Simulation summary

Q: What does r²SCAN+rVV10 give for rock-salt lanthanum monoarsenide?
A: The scattering efficiency of the most intense Raman band is 0 ×10⁻⁹ per cm per sr and the Raman scattering efficiency integrated over the whole spectrum is 0 ×10⁻⁹ per cm per sr.

Q: What does r²SCAN+rVV10 give for ZnAl2Te4 (I-4) (at 300 K)?
A: The third-order anharmonic force in classically sampled thermal configurations as a percent of the harmonic force is 18, the 4ph percentage of the scattering rate of heat-carrying modes is 8 and the tunnelling contribution as a percentage of thermal conductivity is 1.

Task: estimate the r²SCAN result for ZnMnSe2 (P3m1) (at 300 K).
Answer: third-order anharmonic force in classically sampled thermal configurations as a percent of the harmonic force 23, 4ph percentage of the scattering rate of heat-carrying modes 19 and tunnelling contribution as a percentage of thermal conductivity 1

Task: estimate the r²SCAN result for strontium hafnium oxide (Imma, #74) (remark: has imaginary modes).
Answer: most negative vibrational frequency of the lattice -64 cm⁻¹ and phonon cutoff frequency 823 cm⁻¹